Calculated properties

formula & space group & case & functional & result & observed \\
\hline
elpasolite AlNaK$_{2}$F$_{6}$ & - & -2.25% (111) biaxial strain & DFT-PBEsol & lowest zone-center optical phonon frequency (negative if imaginary) 31.69 1/cm; mean electronic dielectric constant ε$_{∞}$ 2.042; n$_{∞}$ (orientational average) 1.429; double refraction (n$_{e}$ − n$_{o}$) 0.000 & unstrained AlNaK2F6 (elpasolite, Fm-3m): refractive index = 1.376 (at 589 nm) \\
TiMg$_{2}$O$_{4}$ & Fd$\bar{3}$m & in the Mg$_{2}$SiO$_{4}$ lattice & DFT-PBEsol & lowest zone-center optical phonon frequency (negative if imaginary) 200.4 1/cm; mean electronic dielectric constant ε$_{∞}$ 3.769; n$_{∞}$ (orientational average) 1.941; double refraction (n$_{e}$ − n$_{o}$) 0.000 & unstrained TiMg2O4 (cubic, Fd-3m): refractive index = 1.959 (at 589 nm) \\
InSb$_{3}$Se$_{2}$Te$_{4}$ & Pm & - & PET-MAD-S 1.6+D3(BJ) (machine-learned potential) & lowest zone-center optical phonon frequency (negative if imaginary) 41.31 1/cm & - \\
ordered AgGa$_{0.25}$Al$_{1.75}$ & R3m & - & MACE-MPA-0 (machine-learned potential) & lowest zone-center optical phonon frequency (negative if imaginary) 28.26 1/cm & - \\
GaP & - & -2% (110) biaxial strain & PET-OMAD-S (machine-learned potential) & lowest zone-center optical phonon frequency (negative if imaginary) 356.0 1/cm & - \\
MnZr$_{3}$ & P4/mmm & - & PET-OMat-S (machine-learned potential) & lowest zone-center optical phonon frequency (negative if imaginary) 75.84 1/cm & - \\
hexagonal ZnS & - & -2% (0001) biaxial strain & Stillinger-Weber (force field) & lowest zone-center optical phonon frequency (negative if imaginary) 85.89 1/cm & - \\
AlAs & - & (001) in-plane biaxial strain of -3%, no out-of-plane cell relaxation & PET-OMat-S (machine-learned potential) & lowest zone-center optical phonon frequency (negative if imaginary) 370.0 1/cm & - \\
HgLiP & F$\bar{4}$3m & +1% (111) biaxial strain & DFT (LDA) & lowest zone-center optical phonon frequency (negative if imaginary) 160.7 1/cm & - \\
Sc$_{2}$H$_{3}$P$_{3}$O$_{9}$ & P6$_{3}$/m & (0001) in-plane biaxial strain of +3.6%, no out-of-plane cell relaxation & DFT-PBE & lowest zone-center optical phonon frequency (negative if imaginary) 81.89 1/cm & - \\
TaZr & P$\bar{3}$m1 & - & PBE+D3(BJ)-ATM+SOC & lowest zone-center optical phonon frequency (negative if imaginary) -94.37 1/cm & - \\
ordered ZnSe$_{0.5}$Te$_{0.5}$ & R3m & - & DFT-PBE & lowest zone-center optical phonon frequency (negative if imaginary) 47.02 1/cm & - \\
WMo2 & P-3m1 & +3.6% biaxial strain in the (0001) plane, other dimensions held & DFT-r2SCAN & lowest zone-center optical phonon frequency (negative if imaginary) 161.8 1/cm & - \\
ordered ZnSe$_{0.4}$Te$_{0.6}$ & Cm & - & Stillinger-Weber (force field) & lowest zone-center optical phonon frequency (negative if imaginary) 69.87 1/cm & - \\
ZnLiPSe$_{4}$ & I$\bar{4}$ & in the LiZnPS$_{4}$ lattice & PET-MAD-S 1.6 (machine-learned potential) & lowest zone-center optical phonon frequency (negative if imaginary) 64.41 1/cm & - \\
NbMoN & P3m1 & - & PET-OMat-S (machine-learned potential) & lowest zone-center optical phonon frequency (negative if imaginary) 133.5 1/cm & - \\